Simulation summary

[r2SCAN meta-GGA] orthorhombic Cs₃Mn₂O₄ in Fddd: net magnetic moment μ = 1.00 μ_B/atom
[revPBE] TiSi3C4 in P3m1: calculated bandgap = 0.89 eV
[DFT (PBE)] rhombohedral LiNO₃ in R3̄c: unit cell dimension a = 4.754 Å, unit-cell parameter c = 15.39 Å, density = 2.280 g/cm³, average nearest-neighbour interatomic distance = 1.450 Å; vs experimental value: a = 4.68, c = 15.23 Å (G0_1 type), density = 2.38 g/cm³ (given as specific gravity)
[WC] hexagonal BaTe₃Ti in P6₃/mmc: E_form = -1.15 eV atom⁻¹
[PET-OMat-S (machine-learned potential)] AgCuSn2 in P-3m1: elastic constant C44 = 24.09 GPa, Poisson's ratio from the Hill-averaged bulk and shear moduli = 0.366, speed of sound (longitudinal, polycrystalline) = 3.246 km s⁻¹, polycrystalline transverse sound velocity = 1.492 km s⁻¹, θD from elastic constants = 179.3 K
[SCAN] Zn2SSe in P3m1: calculated bandgap = 1.86 eV
[DFT (PBE)] tetragonal PbScY in I4/mmm, (001) biaxial strain, ε = -2.25%: electronic density of states near the Fermi level (within about 0.2 eV) = 1.380 states/eV per atom, strain energy per atom = 11.51 meV per atom, mean in-plane stress (negative in compression) = -3.019 GPa
[vdW-DF-cx] tetragonal CaCdO₂ in P4/mmm: softest optical mode frequency at q = 0 (negative if unstable) = -255.8 cm-1
[DFT (PBE)] BrGeI, atomically thin sheet: mean 2D Young's modulus = 23.19 N/m
[DFT (PBEsol)] trigonal CGe₃ in P3m1, [11̄00]–[0001] shear strain: +4.5%: average nearest-neighbour interatomic distance = 2.113 Å, shortest Ge nearest-neighbour distance = 1.980 Å, longest Ge–X distance (X = first-shell neighbor) = 2.455 Å
[DFT (PBEsol)] tetragonal O₈STe₃Y₈ in P4/mmm: unit cell dimension a = 3.852 Å, unit-cell parameter c = 24.36 Å, density = 5.760 g/cm³, average nearest-neighbour interatomic distance = 2.442 Å
[DFT (PBEsol)] LiRhPtBi in F-43m: electronic density of states near the Fermi level (within about 0.2 eV) = 0.899 states/eV per atom, average band velocity magnitude at EF = 2.916 10⁵ m/s